monoclinic InAu2Te3 (No. 9) / r2SCAN+rVV10 / ρ_calc 7.81 g/cm³ / energy relative to competing phases 66 meV per atom / cohesive energy E_c 3.08 eV/atom / density of states at the Fermi level 0.39 per eV per atom
tetragonal Cu3GeSe4 (No. 121) / r2SCAN+rVV10 / ρ_calc 5.79 g/cm³ / energy relative to competing phases -14 meV per atom / cohesive energy E_c 3.71 eV/atom / density of states at the Fermi level 0.50 per eV per atom
tetragonal SnCdTl2Te4 (No. 121) / r2SCAN+rVV10 / ρ_calc 7.31 g/cm³ / energy relative to competing phases -17 meV per atom / cohesive energy E_c 2.82 eV/atom
body-centered cubic Tl, ISPIN = 1 / r2SCAN / ρ_calc 11.31 g/cm³ / cohesive energy E_c 2.08 eV/atom / density of states at the Fermi level 0.447 per eV per atom [expt.: Tl (hcp, P63/mmc): cohesive energy 182.2 kJ/mol (sublimation enthalpy at 298 K); Tl (β, bcc, Im-3m): density 11.75 g/cm³ (high-temperature phase, actual measurement temperature unclear)]
trigonal Ga2Ti6N (No. 164) / r2SCAN / ρ_calc 5.50 g/cm³ / energy relative to competing phases 27 meV per atom / cohesive energy E_c 5.07 eV/atom / density of states at the Fermi level 0.41 per eV per atom
orthorhombic CdSr3O4 (No. 65) / r2SCAN / ρ_calc 5.69 g/cm³ / energy relative to competing phases 30 meV per atom / cohesive energy E_c 4.75 eV/atom
tetragonal Al2BeSiN4 (No. 121) / r2SCAN+rVV10 / ρ_calc 3.26 g/cm³ / energy relative to competing phases 50 meV per atom / cohesive energy E_c 5.94 eV/atom
hexagonal Bi2Ge2Te5 / rev-vdW-DF2 / ρ_calc 7.08 g/cm³ / energy relative to competing phases 9 meV per atom [expt.: density 7.244 g/cm³ (trigonal, from X-ray cell)]
orthorhombic Ni2W (No. 71) / r2SCAN / ρ_calc 13.79 g/cm³ / energy relative to competing phases 24 meV per atom / cohesive energy E_c 5.79 eV/atom / density of states at the Fermi level 0.58 per eV per atom
monoclinic NbAl11La6O28 (No. 5) / r2SCAN / ρ_calc 4.85 g/cm³ / energy relative to competing phases 40 meV per atom / cohesive energy E_c 6.69 eV/atom
rhombohedral Dy3Se2 (No. 166) / r2SCAN+rVV10 / ρ_calc 8.33 g/cm³ / energy relative to competing phases 2 meV per atom / density of states at the Fermi level 0.49 per eV per atom
Na5Ag2Tl5 (R-3m) / r2SCAN / ρ_calc 7.30 g/cm³ / cohesive energy E_c 1.89 eV/atom / density of states at the Fermi level 0.40 per eV per atom
TbAg3Te3 (R-3) / r2SCAN+rVV10 / ρ_calc 7.58 g/cm³ / energy relative to competing phases 7 meV per atom
monoclinic Ag3InP2O8 (No. 12) / r2SCAN+rVV10 / ρ_calc 6.02 g/cm³ / energy relative to competing phases 3 meV per atom / cohesive energy E_c 4.71 eV/atom
ZrCo2Si2 (I4/mmm) / PBEsol / ρ_calc 6.70 g/cm³ / energy relative to competing phases -28 meV per atom / density of states at the Fermi level 0.48 per eV per atom
tetragonal GaNaS2 (No. 122) / r2SCAN+rVV10 / ρ_calc 2.92 g/cm³ / energy relative to competing phases -27 meV per atom / cohesive energy E_c 3.71 eV/atom